Simulation summary

Within PET-OMat-S (machine-learned potential), Na$_3$Cd in Fm-3m, no. 225 is found to have a V/N of 30.6 Å3/atom. Na$_3$SI in Pm-3m, no. 221 was studied in PET-MAD-S 1.6 (machine-learned potential), where its VRH shear modulus G equals 12.42 GPa, its Young's modulus E in the Hill approximation equals 30.72 GPa, its Poisson's ratio (Voigt–Reuss–Hill average) equals 0.237, its longitudinal wave velocity of the polycrystalline aggregate equals 3.747 km s⁻¹, its aggregate shear-wave velocity V$_S$ equals 2.200 km s⁻¹ and its Debye temperature (elastic) equals 235.0 K. Within DFT (PBEsol), ordered PtGe$_{0.375}$Si$_{0.625}$ in Pm, no. 6 is found to have a lattice parameter a of 5.664 Å, a lattice parameter b of 3.625 Å, a lattice constant c of 12.02 Å, a density of 12.92 g cm⁻³, a mean nearest-neighbour (NN) spacing of 2.445 Å and a lattice parameter β (conventional cell) of 90.07 deg. A sheet of Bi2Se3 was studied in vdW-DF, where its ionization potential (IP) equals 6.19 eV. Within PBE+U, Ca3NiTa2O9 in P-3m1 is found to have a maximum atom-resolved spin moment of 1.790 μB. An atomically thin sheet of WTe$_2$ was studied in DFT (PBE) (remark: without LO-TO splitting), where its highest Γ-point phonon frequency equals 240 cm^-1. La$_2$CrAlO$_6$ in R-3, no. 148 was studied in DFT (PBE), where its m$_h$* (harmonic average over directions) equals 2.754 m0 and its maximum atom-resolved spin moment equals 2.696 μB. Within DFT (PBEsol), ordered InP$_{0.8}$Sb$_{0.2}$ in I-4m2, no. 119 (under uniaxial strain of -1% in the [100] direction) is found to have a lattice constant c of 30.14 Å, a density of 5.047 g cm⁻³, a mean nearest-neighbour (NN) spacing of 2.578 Å, a d$_{min}$(Sb–first shell) of 2.755 Å, a longest Sb–X distance (X = first-shell neighbor) of 2.757 Å and a mean transverse normal strain of 0.300 %.